[r2SCAN] BaCo2Al9 in P6/mmm: magnetization M = 0.00 μB per atom
[PBEsol] CoSn in P213: ρ = 9.78 g/cm³, energy above the convex hull of competing phases = 155 meV/atom, density of states at the Fermi energy = 0.34 per eV per atom
[r2SCAN+rVV10] ZnVAs2S6 in C2: modulus of rigidity = 22 GPa, elastic modulus = 55 GPa
[r2SCAN+rVV10] CuGaTeS(010) in Cc: surface energy γ = 0.53 J m⁻²